First-principles data

Q: What does RPBE on r2SCAN geometries give for Cu<sub>Ta</sub> in Ta<sub>4</sub>N<sub>5</sub> in I4/m (remark: not checked against measurements)?
A: The E<sub>sol</sub>(Cu), μ_Cu = E<sub>bulk</sub>(Cu), μ_Ta = E<sub>bulk</sub>(Ta) is 3.28 eV.

Task: estimate the a collision-limit estimate on CCSD(T)//PBE0-D3(BJ) result for the gas-phase reaction HfF(OH)3 → HfF(OH)2 + OH (remark: not checked against measurements).
Answer: log₁₀ of the upper-bound high-pressure-limit rate coefficient in s⁻¹ at 200 °C -43.0, log₁₀ of the upper-bound high-pressure-limit rate coefficient in s⁻¹ at 300 °C -32.5 and log₁₀ of the upper-bound high-pressure-limit rate coefficient in s⁻¹ at 400 °C -25.2

Task: estimate the DFT-PBEsol result for TiO<sub>2</sub> (rutile) ((001) film strained to 25% of the lattice mismatch with IrO<sub>2</sub>, space group P42/mnm, ideal rutile axes with a ≤ b) (remark: the same calculation in PBEsol on the r2SCAN+rVV10 structure missed its lab check).
Answer: clamped-ion permittivity ε<sub>∞</sub>,a 7.42, ε<sub>∞</sub> (E ∥ b) 7.42 and clamped-ion dielectric constant in the c direction 8.81

Task: estimate the HSE06-D3(BJ)//r2SCAN+rVV10 with a ωB97M-V cluster correction result for the etch step (*Si)SiBr3 + Br(g) → *Si• + SiBr4(g) (Br• breaking the last Si-Si back bond) on mono-H-terminated Si(111), one H per top-layer Si (lateral cell area of 1.15 nm²) (remark: not checked against measurements; without the halogen atom's spin-orbit coupling).
Answer: E<sub>ads</sub> before reaction (negative = bound) -0.19 eV and energy of reaction between the separated reactants and the separated products -0.55 eV

Task: estimate the optB88-vdW//rev-vdW-DF2 result for the dissociation step *CH<sub>3</sub>N(CH)CH → *CH<sub>3</sub>NCH + *CH on the (110) facet of Mo (remark: not checked against measurements).
Answer: ΔE<sub>r</sub> (each adsorbed species calculated separately) -1.60 eV

Q: What does DFT-r2SCAN give for S substituting for Sc at the Σ5 (310)[001] symmetric tilt grain boundary in L12 Al3Sc (one solute atom per 1.06 nm²) (remark: not checked against measurements)?
A: The Rice-Wang change in work of separation per solute atom, solute at its most stable site on either fracture surface (negative if embrittling) is -2.04 eV, the change in work of separation per unit area (solute at its most stable site on either fracture surface) is -0.31 J/m2 and the surface segregation energy from a substitutional site in bulk Al<sub>3</sub>Sc, solute at its most stable site on either fracture surface (negative if bound) is -3.78 eV.

Q: What does transition-state theory on r2SCAN+rVV10 give for the reaction O-H* + MoO2Cl2 → O-MoO2Cl* + HCl at a full inhibitor layer of aniline (bound by aniline + OH* → C6H6N* + H2O; 3.9 per nm²), less one molecule per cell, on amorphous Ta<sub>2</sub>O<sub>5</sub> with 4.7×10¹⁴ OH/cm² (1.27 nm² supercell, gas pressure 10 Pa) (remark: not checked against measurements; one patch of a glass that a learned potential made; the slab has a lower form; with estimated vibrations)?
A: The Arrhenius activation energy of the surface reaction starting from the adsorbed state at 400 °C is 0.66 eV, the lg(A/s⁻¹) for the forward reaction of the adsorbed reactant, T = 400 °C is 13.2, the log k (base 10, k in s⁻¹) for the surface reaction from the adsorbed state at 400 °C is 8.3, the log10 of the reverse rate constant in s⁻¹ at 400 °C is 9.7 and the log10 of the reactive uptake coefficient at 400 °C is -4.7.

Q: What does harmonic transition-state theory on r2SCAN+rVV10//rev-vdW-DF2 give for cleavage of hydrogen from surface-bound CH<sub>3</sub>CCH, with CH<sub>3</sub>CC and H both staying adsorbed, on Al<sub>3</sub>Ti(110) terminated by aluminum (remark: the same calculation in rev-vdW-DF2 missed its lab check on barriers)?
A: The decadic logarithm of the forward rate coefficient in s⁻¹ at 200 °C is 5.2, the decadic logarithm of the forward rate coefficient in s⁻¹ at 300 °C is 6.7, the decadic logarithm of the forward rate coefficient in s⁻¹ at 400 °C is 7.9, the 300 °C reverse rate constant per site at unit coverages, log10(k/s⁻¹) is 10.8 and the log10 of the reactive sticking coefficient at 300 °C is 0.0.

Q: What does RPBE give for an N dangling bond (backed by two Si) near the interface of Si<sub>3</sub>N<sub>4</sub> on the polar faces of GaN (2.7 Å into the amorphous Si3N4 from interface 1, the Ga face, (0001), of GaN against Si3N4, total charge 0, reaction: N-H + H′2 → N-H′ + HH′) (remark: one path at one site in one model; the bonds that change differ from those named; not checked against measurements)?
A: The reaction energy (negative = exothermic) is -1.11 eV.

Q: What does DFT-r2SCAN give for an O atom (bonded to 3 In and 1 Ga; 3.88 Å from the defect) at an O vacancy holding two H (charge 0; as two H on metals; the missing O was bonded to 4 In; nearest metals In at 2.1 Å, In at 2.2 Å, In at 2.3 Å, In at 2.3 Å and In at 3.4 Å) in a-InGaZnO (In:Ga:Zn = 10:1:1) (remark: not checked against measurements; a learned potential made the glass; with the core hole its sign may differ)?
A: The initial-state O 1s core-level shift (CLS) from the mean O binding energy in the defect-free film is 0.42 eV and the initial-state O 1s core-level binding energy shift relative to the same atom in the defect-free structure is -0.08 eV.

Task: estimate the harmonic transition-state theory on r2SCAN+rVV10//rev-vdW-DF2 result for loss of one H atom from adsorbed CH<sub>3</sub> to the surface, forming CH<sub>2</sub>* and H*, on Si-terminated TiSi<sub>2</sub> (C54) (111) (remark: the same calculation in rev-vdW-DF2 missed its lab check on barriers).
Answer: decadic logarithm of the forward rate coefficient in s⁻¹ at 200 °C 4.3, decadic logarithm of the forward rate coefficient in s⁻¹ at 300 °C 5.7, decadic logarithm of the forward rate coefficient in s⁻¹ at 400 °C 6.8 and 300 °C reverse rate constant per site at unit coverages, log10(k/s⁻¹) 8.8

Task: estimate the harmonic transition-state theory on RPBE//rev-vdW-DF2 result for the step in which adsorbed Al(CH<sub>3</sub>)<sub>3</sub>F and adsorbed RhF<sub>5</sub> react to give adsorbed Al(CH<sub>3</sub>)<sub>2</sub>F and adsorbed Rh(CH<sub>3</sub>)F<sub>5</sub> on Al/Rh-terminated RhAl(110) (remark: only an estimate, as no saddle converged; further bonds break past the saddle).
Answer: log₁₀(k<sub>1</sub>/s⁻¹), forward step, per site with θ = 1 for each adsorbed reactant, T = 200 °C -5.8, log₁₀(k<sub>1</sub>/s⁻¹), forward step, per site with θ = 1 for each adsorbed reactant, T = 300 °C -2.5, log₁₀(k<sub>1</sub>/s⁻¹), forward step, per site with θ = 1 for each adsorbed reactant, T = 400 °C -0.2 and 300 °C reverse rate constant per site at unit coverages, log10(k/s⁻¹) 2.2

Q: What does PBEsol ΔSCF on r2SCAN+rVV10 geometries give for a surface Al atom (bonded to 3 O, and to O of the adsorbate; 0.5 Å above the adsorbate-free surface's top heavy atom) beside reacted acetylacetone (enol) (split into C5H7O2 (on Al) and H (on O)) on bare α-Al2O3(0001) (coverage 0.73 per nm²) (remark: its calibration, in a metal, may not carry over; other products may be lower)?
A: The Al 2p3/2 core-level binding energy (CLBE, from the surface's pre-adsorption vacuum level, aligned to one measured peak) is 79.05 eV.

Task: estimate the optB88-vdW//rev-vdW-DF2 result for ScI3 in R-3 (remark: on a k-mesh that can miss the band edges).
Answer: calculated bandgap 1.98 eV

Q: What does transition-state theory on HSE06-D3(BJ)//r2SCAN+rVV10 give for the reaction C4H10O3P* + H2 → BuPO3H2 + H* at a full inhibitor layer of butylphosphonic acid (bound by BuPO3H2 + OH* → PC4H10O3* + H2O; 4.5 per nm²) on hydroxylated ZrO<sub>2</sub>(-111) in the monoclinic phase, with 4.5 bridging OH/nm² (1.33 nm² supercell, gas pressure 10 Pa) (remark: r2SCAN+rVV10 missed its lab check on layers' densities and losses; an unconfirmed saddle; the reference surface relaxed to a lower form; the saddle may be that of another motion; with estimated vibrations)?
A: The Arrhenius activation energy of the surface reaction starting from the adsorbed state at 250 °C is 2.73 eV, the log k (base 10, k in s⁻¹) for the surface reaction from the adsorbed state at 250 °C is -15.7 and the log10 of the reactive uptake coefficient at 250 °C is -29.0.

Task: estimate the r2SCAN+rVV10 result for the reaction HfCp(NMe2)3 → Hf(C5H5)(NMe2)2* + NMe2* (HfCp(NMe2)3 = (cyclopentadienyl)tris(dimethylamido)hafnium) at a full inhibitor layer of acetylacetone (enol) (bound by Hacac → C5H7O2* + ½ H2; 2.7 per nm²) on clean (111) facet of Cu (lateral cell area: 1.48 nm²) (remark: not checked against measurements; a structure isn't fully relaxed; from a constrained structure, not a true saddle; the inhibitors move aside, over an unknown barrier).
Answer: transition-state energy relative to the separated reactants 1.49 eV, E<sub>a</sub> from the adsorbed state 2.21 eV and inhibitor-induced shift in transition-state energy (inhibited minus uninhibited surface, each at its best site) 2.27 eV

Q: What does optB88-vdW//rev-vdW-DF2 give for the reaction Ru(Me-amd)2(CO)2* → Ru(CH3NC(CH3)NCH2)(Me-amd)(CO)2* + H* on Ru(0001) precovered with 5.0 O per nm² (1.59 nm² cell, Me-amd: N,N'-dimethylacetamidinate) (remark: the same calculation in rev-vdW-DF2 missed its lab check on clean surfaces' barriers)?
A: The activation energy (E<sub>a</sub>) relative to the adsorbed reactant state is 0.85 eV, the energy of the activated complex relative to the reactant in the gas phase is -2.07 eV and the transition-state energy relative to that on the clean surface, both referenced to the gas phase is 0.68 eV.

Q: What does DFT-r2SCAN give for an extra K atom in amorphous sp²-bonded BN (charge +1, mean over cells) (remark: the glass is a bond-switching model; the guest binds to a flaw of the glass in some cells)?
A: The Bader net charge q<sub>B</sub> of K at the initial site of the migration path is 0.87 e, the net spin moment at the start of migration is 0 μ_B, the distance from K to its nearest atom at the start of migration is 2.73 Å and the strain energy of the glass in the initial state of migration is -2.84 eV.

Task: estimate the DFT-PBEsol result for anatase TiO2 with 1 Ta for Ti and 1 N for O in 8 formula units (lowest arrangement found, stress-free, space group Cm, the ideal anatase cell's axes a ≤ b) (remark: the same calculation in r2SCAN+rVV10 missed its lab check).
Answer: soft-mode frequency (E ∥ a) 236 cm^-1, frequency of the soft mode polarized along b 117 cm^-1, soft-mode frequency (E ∥ c) 312 cm^-1, fraction of the a-axis ionic permittivity due to the soft mode 0.57, fractional soft-mode contribution to ε<sub>ion</sub> along b 0.11 and soft-mode share of the c-axis lattice permittivity 0.52

Q: What does r2SCAN-D4/SMD//B3LYP-D4 with 12 explicit outer waters give for the reaction of [NiCl(H<sub>2</sub>O)<sub>5</sub>]⁺ with Cl⁻ in water to give dissolved [NiCl<sub>2</sub>(H<sub>2</sub>O)<sub>4</sub>] and H<sub>2</sub>O (remark: the same calculation in ωB97M-V/SMD missed its lab check; the method's mean absolute error on like measurements is 1.9 log units)?
A: The log₁₀ K<sub>bind</sub> (25 °C) is -1.0.

Task: estimate the DFT-r2SCAN result for regular homopolar Si-Si bond near the Si<sub>4</sub>O<sub>5</sub>N<sub>2</sub>/Si(001) interface (0.1 Å into the amorphous Si4O5N2 from interface 2, total charge 0, reaction: among the atoms of Si-Si + H2O, a step that breaks Si-Si and O-H and forms Si-H, Si-O and Si-H) (remark: one path at one site in one model; a more direct path may be much lower; only H's modes are counted; not checked against measurements).
Answer: ZPE correction to E<sub>a</sub>,fwd with ordinary hydrogen (protium) -0.191 eV, ZPE correction to E<sub>a</sub>,fwd with D in place of H -0.135 eV, ZPE correction to the reverse activation energy (H) -0.116 eV, change in reverse barrier height due to zero-point energy, D case -0.082 eV, ZPE correction to the reaction energy (H) -0.074 eV and ZPE correction to the reaction energy (D) -0.053 eV

Q: What does r2SCAN+rVV10 give for Mg/Nb co-doped zinc-blende GaN (33.3% Mg and 16.7% Nb, as fractions of cation sites) (stress-free, Ga<sub>24</sub>Mg<sub>16</sub>Nb<sub>8</sub>N<sub>48</sub> SQS supercell, one configuration) (remark: not checked against measurements)?
A: The lattice constant a is 4.618 Å.

Q: What does r2SCAN-D4/SMD//B3LYP-D4 give for HF + Ga(OH)<sub>2</sub>(OGa(OH)<sub>2</sub>(H<sub>2</sub>O))(H<sub>2</sub>O) = GaF(OH)<sub>2</sub>(H<sub>2</sub>O) + Ga(OH)<sub>3</sub>(H<sub>2</sub>O) (aqueous, left to right) (1 M undissociated species in pure water, implicit solvent only) (remark: checked against only a few measurements; the continuum hydrates HF too weakly)?
A: The G(products) − G(reactants) at 25 °C is 0.9 kJ/mol.

Q: What does transition-state theory on rev-vdW-DF2//r2SCAN+rVV10 give for MoO2Br2 adsorbed on amorphous SiO2 with 4.1 OH per nm² (1.45 nm² cell) (remark: not checked against measurements; one patch of a glass that a learned potential made; the slab has a lower form)?
A: The Arrhenius E<sub>a</sub> for molecular desorption at 250 °C is 0.72 eV, the base-10 logarithm of the rate constant for desorption of the intact molecule in s⁻¹ at 150 °C is 9.3, the base-10 logarithm of the rate constant for desorption of the intact molecule in s⁻¹ at 250 °C is 10.9, the base-10 logarithm of the rate constant for desorption of the intact molecule in s⁻¹ at 350 °C is 12.0 and the base-10 logarithm of the rate constant for desorption of the intact molecule in s⁻¹ at 450 °C is 12.8.

Task: estimate the LAK + Boltzmann transport with a constant mean free path result for In<sub>3</sub>Au<sub>3</sub>Sr in Pmmn (r2SCAN-relaxed structure, a < b < c) (remark: the same calculation in r2SCAN missed its lab check; a component's sign depends on the scattering that is assumed).
Answer: weak-field ordinary Hall coefficient at 295 K with the magnetic field along the a axis 1.84 ×10⁻¹⁰ m³/C, ordinary low-field Hall coefficient R<sub>H</sub> for B ∥ b at 295 K (negative for electrons) 2.17 ×10⁻¹⁰ m³/C, normal Hall coefficient at 295 K in a weak magnetic field parallel to c (negative for n-type conduction) 1.79 ×10⁻¹⁰ m³/C and orientationally averaged weak-field ordinary Hall coefficient at 295 K 1.93 ×10⁻¹⁰ m³/C

Q: What does DFT-PBEsol give for Pca2₁ Hf<sub>0.5</sub>Zr<sub>0.5</sub>O<sub>2</sub> with 6.25% Si on the cation sites ((001) film under -3% biaxial strain, one quasirandom Hf<sub>15</sub>Zr<sub>15</sub>Si<sub>2</sub>O<sub>64</sub> supercell, lowest of the unconstrained polarization-reversal paths found, 32 f.u. reversed) (remark: not checked against measurements)?
A: The transition-state energy for polarization switching, relative to the initial polar state is 21.8 meV per formula unit.

Q: What does LAK give for AlB2 in P6/mmm (r2SCAN structure)?
A: The average Fermi velocity is 16.1 ×10⁵ m/s.

Task: estimate the PBE0-D3(BJ)/SMD//B3LYP-D4 with no outer waters result for the aqueous equilibrium [Zn(H2O)6]²⁺ + C3H4N2 ⇌ [Zn(C3H4N2)(H2O)5]²⁺ + H2O (ligand, in any protonation state: pyrazole) (remark: the same calculation in ωB97M-V/SMD missed its lab check; the method's mean absolute error on like measurements is 8.8 log units).
Answer: log₁₀ K<sub>bind</sub> (25 °C) 2.3

Task: estimate the RPBE//r2SCAN+rVV10 result for the removal of one surface atom as H2O(g) on hydroxylated anatase TiO<sub>2</sub>(001) with 4.7 terminal OH/nm² after adsorption of 0.8 HF/nm² (lateral cell area of 1.28 nm²) (remark: not checked against measurements; a rebuilt layer, which a real surface needn't reach; an upper bound).
Answer: E<sub>rem</sub>, lowest value among the sites found, any ligands sourced from the surface 0.22 eV

Task: estimate the DFT-r2SCAN result for the (10-10) surface of Zn in P63/mmc (15.8 Å slab, relaxed in the 1×1 cell, cut between atomic planes 1.51 Å apart, for the Zn atom 2.19 Å below the outermost atom) (remark: may depend on the slab's thickness).
Answer: outward displacement from the ideal bulk position -0.16 Å, in-plane shift Δr<sub>∥</sub> from the bulk lattice site 0.34 Å, Bader charge -0.03 e and nearest-neighbour Zn-Zn distance 2.566 Å

Task: estimate the DFT-HSE06 result for interstitial N in 4H-SiC in P63mc (4H polytype, charge 0, spin 1/2, about Cs symmetry, nucleus: C with 1 N at 1.37 Å and 2 Si at 1.79 Å, with the most spin).
Answer: principal ¹³C hyperfine coupling constant of smallest magnitude -0.76 MHz, ¹³C hyperfine principal value A<sub>2</sub> (intermediate in magnitude) 1.56 MHz, largest-magnitude principal component of the carbon-13 HFC tensor 193 MHz and core contribution to A<sub>iso</sub>(¹³C) -74.2 MHz

Q: What does r2SCAN with semicore states give for an O atom (bonded to 3 In at 2.08 to 2.19 Å) in amorphous In-Zn mixed oxide with a molar In-to-Zn ratio of 5:1 (quenched structure 2, no defects) (remark: such values missed their lab check; a learned potential made the glass)?
A: The electric quadrupole coupling constant C_Q of the O-17 nucleus is 4.15 MHz.